We ran optB88-vdW//rev-vdW-DF2 on NH₃* on Hf/N-terminated HfN(100) (1.03 nm² cell) (remark: not checked against measurements; the program warned about an electronic state) and found that its average adsorption energy per adsorbate at a coverage of 1.0 nm⁻² (negative if bound) is -1.11 eV, its average adsorption energy per adsorbate at a coverage of 1.9 nm⁻² (negative if bound) is -1.12 eV, its average adsorption energy per adsorbate at a coverage of 2.9 nm⁻² (negative if bound) is -1.10 eV, its average adsorption energy per adsorbate at a coverage of 3.9 nm⁻² (negative if bound) is -1.10 eV, its average adsorption energy per adsorbate at a coverage of 4.9 nm⁻² (negative if bound) is -1.09 eV and its average adsorption energy per adsorbate at a coverage of 5.8 nm⁻² (negative if bound) is -1.07 eV.